the reactant complex of the gas-phase oxidative addition Mo(CO)5 + HCl → MoHCl(CO)5, singlet | PBE0-D3(BJ)//ωB97X-D3(BJ) (remark: not checked against measurements) | enthalpy at 298 K relative to the separated reactants: -54.3 kJ/mol
La-doped monoclinic Hf0.5Zr0.5O2 (P21/c) with La on 6.25% of cation sites and charge-compensating vacancies on 1.56% of O sites, clamped to the polar phase's (111) plane at +3% biaxial strain, in its own lowest orientation, one quasi-random Hf15Zr15La2O63 cell | GGA-PBEsol (remark: not checked against measurements) | shortest edge of the pseudocubic cell: 5.008 Å | middle edge of the pseudocubic cell: 5.171 Å | longest edge of the pseudocubic cell: 5.359 Å
Pt2Te3 (space group R-3m, No. 166), r2SCAN structure | PBEsol + Boltzmann transport with a constant mean free path (remark: not checked against measurements; without dispersion, so weakly bound layers or chains may lie too far apart) | transverse orbital magnetoresistance Δρ/ρ (averaged over three axes, with field times mean free path at 100 T nm): 2.5 % | transverse orbital magnetoresistance Δρ/ρ (averaged over three axes, with field times mean free path at 1000 T nm): 68 % | longitudinal orbital magnetoresistance Δρ/ρ (averaged over three axes, with field times mean free path at 100 T nm): 2.5 % | longitudinal orbital magnetoresistance Δρ/ρ (averaged over three axes, with field times mean free path at 1000 T nm): 60 %
one Cl2 molecule on free-standing monolayer h-BN with a ten-atom hole (two fused rings) whose 8 rim atoms each carry one H, the relaxed defect's two sides differ, and one is called the upper | r²SCAN+rVV10 (remark: the molecule can also react with the sheet) | zero-point correction to the energy relative to the free gas (at the transition state for passing through): 0.022 eV
NbF* + H* → Nb* + HF* on the silicon-terminated (10-12) surface of NbSi2 | r²SCAN+rVV10//rev-vdW-DF2 (remark: the same calculation in rev-vdW-DF2 missed its lab check; only an estimate, as no saddle converged) | activation barrier from the separately adsorbed reactants: 2.45 eV
initially bare Ag(111), after adsorbing 10.4 I per nm², removal of one surface atom as Ag(g), 0.86 nm² cell | rev-vdW-DF2//r²SCAN+rVV10 (remark: not checked against measurements; a rebuilt layer, which a real surface needn't reach; an upper bound) | removal energy (at the easiest site found, with any ligands taken from the surface): 2.78 eV
the gas-phase ligand exchange Pt(MeCp)(CH3)3 + BH3 → PtH(MeCp)(CH3)2 + BH2CH3 | ωB97X-D3(BJ) | reaction entropy at 298 K and 1 bar: 23.0 J/(mol K) | zero-point contribution to the reaction enthalpy: 3.6 kJ/mol
amorphous InGaZnO4 generated with a cooling rate of 270 K/ps, O atom (bonded to 1 In, 1 Ga and 1 Zn at 2.01 to 2.12 Å), defect-free, quenched sample 3 | HSE06 on r²SCAN geometries (remark: such values missed their lab check; a learned potential made the glass) | quadrupole coupling C_Q of ¹⁷O: 3.28 MHz
amorphous Al2O3 with 7.2 F per nm², reaction Al* + 3 F* + CO(g) → Al vacancy + AlF3(CO)(g) at a top Al atom (originally bonded to 2 O and 2 F), 1.11 nm² cell | rev-vdW-DF2//r²SCAN+rVV10 (remark: not checked against measurements; one patch of a glass that a learned potential made; the surface is metastable, as it has a lower form) | overall reaction energy per atom removed: 2.12 eV
single Rh adatom at an Sn-substituted A-type step of Rh(111), with every second edge atom replaced by Sn | transition-state theory on PBEsol (remark: the same calculation in r2SCAN+rVV10 missed its lab check on barriers; the added element's arrangement is assumed; only a scale, as the barrier is under 3 kT) | rate per path of hopping on the terrace (250 °C): 9.8e+10 s⁻¹ | rate per path of hopping on the terrace (400 °C): 1.9e+11 s⁻¹
amidine formation on Cu(111) via Me-amd(ad) + H2O(ad) → HMe-amd(ad) + OH(ad), HMe-amd: N,N'-dimethylacetamidine, Me-amd: N,N'-dimethylacetamidinate | harmonic transition-state theory on RPBE//rev-vdW-DF2 | log10 of the forward rate constant in s⁻¹ (200 °C, per site at unit coverages): 7.0 | log10 of the forward rate constant in s⁻¹ (300 °C, per site at unit coverages): 7.6 | log10 of the forward rate constant in s⁻¹ (400 °C, per site at unit coverages): 8.0 | log10 of the backward rate constant in s⁻¹ (300 °C, per site at unit coverages): 9.6
aqueous scission of the silicon–oxygen bond in SiF3-OSi(OH)2F (a molecular model for SiO2) by HF in the presence of H3O⁺, 3 further explicit waters, etchant at 1 mol/L, its parts already together, associative path | ωB97M-V/C-PCM//B3LYP-D4 (remark: this method missed its lab check; in ωB97M-V/SMD it lies below a neighboring minimum, so is no barrier from that side) | Gibbs energy of the third transition state relative to the separated reactants (H transfer, 25 °C): 43.8 kJ/mol | Gibbs energy of the fourth transition state relative to the separated reactants (Si-O breaks, 25 °C): 47.3 kJ/mol
gaseous ZrCl(NMe2)2, name: chlorobis(dimethylamido)zirconium | ωB97M-V//ωB97X-D3(BJ) | Zr 4d share of the orbital emptied by vertical ionization: 68 % | Zr 5s share of the orbital emptied by vertical ionization: 28 % | root-mean-square radius of the orbital emptied by vertical ionization: 1.7 Å
nitrogen substituting for oxygen in amorphous indium gallium zinc oxide (In:Ga:Zn = 3:1:2), at an O site originally bonded to Ga at 1.88 Å, Zn at 2.01 Å, In at 2.10 Å, In at 2.16 Å, Fermi level at the conduction band minimum, against ½N2 and ½O2 | HSE06 (remark: a learned potential made the glass; not checked against measurements, and a related check on crystals missed; one site in one model; may include the glass's own relaxation) | formation energy (charge +1): 4.39 eV | formation energy (charge -1): 3.57 eV
gaseous InEt⁻, doublet, anion of: ethylindium | ωB97X-D3(BJ) (remark: more diffuse functions might bind the anion more) | zero-point energy: 1.696 eV | lowest harmonic wavenumber: 164 cm-1 | highest harmonic wavenumber: 3081 cm-1
gaseous BaMe2, name: dimethylbarium | PBE0-D3(BJ)//ωB97X-D3(BJ) (remark: not checked against measurements) | vertical ionization energy: 6.67 eV | adiabatic ionization energy: 6.23 eV | vertical electron affinity: 0.55 eV | adiabatic electron affinity: 0.60 eV | anion vertical detachment energy: 0.61 eV